Simulation summary

PBE predicts that the (110) facet of ThSi2-type BaGe<sub>2</sub> (5.0 Å film) has a DOS within ~0.2 eV of E<sub>F</sub> of 0.250 states/eV per atom. PBE predicts that the (110) facet of TiNbRu<sub>2</sub> [P4/mmm] (6.6 Å film) (remark: doubtful) has a DOS within ~0.2 eV of E<sub>F</sub> of 0.808 states/eV per atom. PBE+D3(BJ) predicts that a two-dimensional (2D) nanosheet of InSbTe<sub>3</sub> [R3m] (3 layers) (remark: doubtful) has a DOS within ~0.2 eV of E<sub>F</sub> of 0.149 states/eV per atom. r2SCAN predicts that PbSi3C3Sn [P3m1] (remark: doubtful: the k-mesh, or the interpolation on it, may be too coarse) has a DOS within ~0.2 eV of E<sub>F</sub> of 0.180 states/eV per atom. optB88-vdW predicts that the (110) surface of rock-salt ZrN [Fm-3m] (11.2 Å film) has a DOS within ~0.2 eV of E<sub>F</sub> of 0.430 states/eV per atom. PBEsol predicts that RhAl<sub>3</sub> [P4/mmm] has a DOS within ~0.2 eV of E<sub>F</sub> of 0.386 states/eV per atom and an average band velocity magnitude at E<sub>F</sub> of 7.212 10⁵ m/s. PBEsol gives the (110) facet of TiTaRu<sub>2</sub> [P4/mmm] (8.7 Å film) a DOS within ~0.2 eV of E<sub>F</sub> of 0.697 states/eV per atom. PW91 gives a (11-20) film of ZrWC2 (about 9 Å thick (on the ordered crystal's own axes)) a DOS within ~0.2 eV of E<sub>F</sub> of 0.532 states/eV per atom.